Simulation summary

formula	space group	case	experimental value	theory	remark	result
Hf2GeN	P63/mmc	-	-	r²SCAN	-	density 12.13 g/cc; decomposition energy (negative if stable) 119 meV per atom; cohesive energy (E_coh) 6.53 eV atom⁻¹; N(E_F) 0.34 per eV per atom
HT-clinoenstatite MgSiO3	-	-	MgSiO3 (enstatite, Pbca): thermal conductivity 4.47 W/(m K) (293 K)	Boltzmann equation in r2SCAN	-	relative coherence contribution to the lattice thermal conductivity at 300 K (BTE, r2SCAN) 7.48 %; ratio of maximum to minimum directional lattice thermal conductivity at 300 K from the Boltzmann transport equation with the r2SCAN functional 1.97; r2SCAN BTE phonon thermal conductivity κ_ph in the direction of poorest heat conduction at 300 K 6.16 W m⁻¹ K⁻¹; average phonon linewidth-to-frequency ratio at 300 K from the Boltzmann transport equation with r2SCAN 1.49 %; Tr(κ_L)/3 at 300 K from DFT (r2SCAN) and the Boltzmann transport equation 8.36 W m⁻¹ K⁻¹
PbSe3	P2_1/m	-	-	r2SCAN+rVV10	-	G 11 GPa; E 29 GPa
Ag6MnCl12	R-3	-	-	HSE	-	calculated bandgap 0.00 eV
Sr3Fe2MoO9	P-3c1	temperature: 300	-	Boltzmann equation in r2SCAN+U	without scattering by spins	isotropically averaged lattice contribution to the thermal conductivity at 300 K (DFT+U, r2SCAN functional) 1.89 W m⁻¹ K⁻¹; κ_lat along the lowest-conductivity axis (T = 300 K, BTE, r²SCAN+U) 1.78 W m⁻¹ K⁻¹; ratio of maximum to minimum directional lattice thermal conductivity at 300 K from the Boltzmann transport equation with r2SCAN+U 1.19
Ca2AgIn	Pmma	-	-	r2SCAN, with independent particles	-	193 nm k value of the film 1.32; thin-film refractive index (n) at λ = 193 nm 0.98; film thickness required to reach an optical density of 3 at 193 nm 86 nm
LiCrBr4	P2/c	temperature: 300	-	Boltzmann equation in r2SCAN+rVV10	-	average phonon linewidth-to-frequency ratio at 300 K from the Boltzmann transport equation with r2SCAN 5.07 %; relative coherence contribution to the lattice thermal conductivity at 300 K (BTE, r2SCAN) 6.53 %
spinel ZnMn2O4	-	-	density 5.2 g/cm³ (hetaerolite)	r²SCAN	-	density 5.27 g/cc; decomposition energy (negative if stable) -14 meV per atom; cohesive energy (E_coh) 4.73 eV atom⁻¹
Mg2In2SeS4	P-3m1	-	-	r2SCAN+rVV10	-	calculated bandgap 0.93 eV
NiMnO2F2	P2/c	(110) surface	-	r2SCAN+U	-	γ_surf 0.86 J m-2
BeCdGe2As4	I-4	temperature: 300	-	Boltzmann equation in PET-MAD, on a structure that the potential relaxed and DFT didn't	-	ratio of coherences' conductivity κ_C to total lattice thermal conductivity at 300 K (Boltzmann equation, machine-learned force field) 0.34 %; relative weight of the four-phonon channel in the scattering of phonons that carry heat, from MLIP-based Boltzmann transport at 300 K 9.5 %; mean free path above which phonons carry half of the heat at 300 K (Boltzmann transport, machine-learned potential) 224.7 nm; lattice thermal conductivity κ_a at 300 K (Boltzmann transport, ML potential) 14.52 W m⁻¹ K⁻¹; lattice thermal conductivity along the b axis at 300 K from the Boltzmann transport equation with a machine-learning potential 14.52 W m⁻¹ K⁻¹; lattice thermal conductivity along the c axis at 300 K (BTE, MLIP) 11.62 W m⁻¹ K⁻¹
Y4BS3	Cmmm	-	-	r²SCAN	-	ΔH_f -1.89 eV atom⁻¹
Sc7In3	Cmmm	-	-	r2SCAN+rVV10	-	G 39 GPa; E 99 GPa
Ni2FeSbO6	R3	temperature: 300	-	r2SCAN+U	without scattering by spins	maximum directional κ_L at 300 K from the r2SCAN+U phonon Boltzmann transport equation 13.34 W m⁻¹ K⁻¹; κ_l,avg (300 K, isotopically pure, BTE, r²SCAN+U) 12.79 W m⁻¹ K⁻¹; a-axis lattice thermal conductivity κ_lat at 300 K (r2SCAN+U, phonon BTE) 12.33 W m⁻¹ K⁻¹; lattice thermal conductivity along the b axis at 300 K (BTE, r2SCAN+U) 12.33 W m⁻¹ K⁻¹; κ_L along c at 300 K (r2SCAN+U, phonon BTE) 13.34 W m⁻¹ K⁻¹
La4Se7S	P1	-	-	an optimally tuned hybrid (PBE-based, with a spin-orbit correction)	-	min. direct gap minus E_g (optimally tuned hybrid DFT) 0.76 eV
Y2Se2S	Immm	-	-	derived from AMSET without the carriers' screening of phonons (r2SCAN's bands fitted to HSE06's, with spin-orbit coupling), and from the phonons' Boltzmann equation (r2SCAN)	-	ZT_max (p-type, T = 600 K, κ_ph scaled from 300 K) 0.0429
CsRbO2	P-62m	-	-	r2SCAN+rVV10	-	net magnetization 0.00 μB per atom
Sc3As2Se	Immm	-	-	r²SCAN	-	current spin polarization (I_maj − I_min)/(I_maj + I_min) 0.00 %; minimum directional plasma frequency 3.69 eV; ħω_p (largest principal component) 4.28 eV; ρ × λ 20.4 10⁻¹⁶ Ω m²; ρ_0λ along the optimal transport axis 18.6 10⁻¹⁶ Ω m²; resistivity × electron MFP, worst axis 23.7 10⁻¹⁶ Ω m²
La2MgMnO6	P2_1/c	temperature: 300, grain: 20	-	r2SCAN+U	without scattering by spins	maximum directional κ_L at 300 K from the r2SCAN+U phonon Boltzmann transport equation 4.30 W m⁻¹ K⁻¹; κ_l,avg (300 K, isotopically pure, BTE, r²SCAN+U) 3.83 W m⁻¹ K⁻¹; a-axis lattice thermal conductivity κ_lat at 300 K (r2SCAN+U, phonon BTE) 4.29 W m⁻¹ K⁻¹; lattice thermal conductivity along the b axis at 300 K (BTE, r2SCAN+U) 3.97 W m⁻¹ K⁻¹; κ_L along c at 300 K (r2SCAN+U, phonon BTE) 3.16 W m⁻¹ K⁻¹
Ru4Rh5	I4/mmm	-	-	r²SCAN	-	volume per atom 13.6 Å3/atom
Ti4Al2ON	P-3m1	-	-	r²SCAN	-	volume per atom 12.9 Å3/atom
Ba3Ta2O8	I41/a	-	-	r²SCAN	-	bulk modulus K 93 GPa
Fe3NiAs4	Pm	compare: elements	-	GGA-PBEsol	-	V_0 (PBEsol) 12.94 Å3/atom; PBEsol formation energy -0.317 eV atom⁻¹; maximum local magnetic moment (PBEsol) 0.00 μB
Ti4SiN2	Cmcm	(130) slab	-	GGA-PBEsol	-	γ_surf 1.84 J m-2
BaPtSi	P2_13	-	-	G0W0 from r2SCAN	-	τ_e at 2 eV (G₀W₀) 6.1 fs; electron λ_inel (2 eV, G₀W₀) 2.1 nm; electron λ_inel (5 eV, G₀W₀) 0.7 nm; quasihole lifetime at 2 eV from one-shot GW 4.8 fs; hole IMFP at 2 eV (G0W0) 1.5 nm
Tl4SiS4	Cc	-	-	HSE	-	ΔH_f -0.59 eV atom⁻¹
Hf4CN3	R-3m	-	-	r2SCAN, from the optical spectrum	-	intraband plasma energy ħω_p 7.44 eV
beta-Ga2O3	C2/m	-	refractive index 1.88 (single crystal, at 980 nm, higher of two values)	an independent-particle absorption spectrum (r2SCAN, shifted to HSE06's gap)	-	calculated absorption onset relative to the band gap 0.08 eV; optical anisotropy Δn (589 nm) 0.022; real part of the complex refractive index at 589 nm 1.89
CaCu3O4	Pm-3n	-	-	Boltzmann equation in r2SCAN+U	-	coherence fraction κ_C/κ_L at 300 K (r2SCAN+U, BTE) 4.13 %; r2SCAN+U average phonon linewidth-to-frequency ratio at 300 K 1.1 %
Sr3Ge4O12	Im-3m	-	-	r²SCAN	-	ΔH_f -2.04 eV atom⁻¹
Fe3Ni2	P4/mmm	-	-	r2SCAN+rVV10	-	mean imaginary relative permittivity ε″ due to interband transitions in the 800–2500 nm range 17.6; volume-normalized absorption cross-section of a small spherical particle in water, averaged over λ = 700–1350 nm 5.6 μm² per μm³; volume-normalized absorption cross-section of a small spherical particle in water, averaged over λ = 400–700 nm 13.8 μm² per μm³
Al2SbP	I-42d	-	-	r2SCAN+rVV10	-	r2SCAN phonon thermal conductivity in the a direction at 300 K from Boltzmann transport theory 32.64 W m⁻¹ K⁻¹; lattice thermal conductivity along the b axis at 300 K (BTE, r2SCAN) 32.64 W m⁻¹ K⁻¹; κ_ph ∥ c (300 K, BTE, r2SCAN) 30.09 W m⁻¹ K⁻¹; r2SCAN BTE mean free path Λ_50 at 50% thermal conductivity accumulation at 300 K 536.8 nm; directionally averaged lattice thermal conductivity κ_l at 300 K for a monoisotopic composition (Peierls–Boltzmann equation, r2SCAN) 32.17 W m⁻¹ K⁻¹; τ_4ph⁻¹/τ_tot⁻¹ for heat-carrying modes (r2SCAN-BTE, T = 300 K) 7.5 %